Calculated properties

a-HfO2 with OH coverage of 6.7 nm⁻², C atom (bonded to 3 F and C) of intact adsorbed CF3COOH, adsorbed at an areal density of 0.84/nm²
functional: HSE06 ΔSCF on r2SCAN+rVV10 geometries
remark: not checked against measurements; one small patch, and a learned potential made the glass; at best metastable, as a reacted form is lower; a bond of the surface opens
ΔEB(C 1s) relative to C coordinated by 3 F and one C in CF3COOH gas: -2.48 eV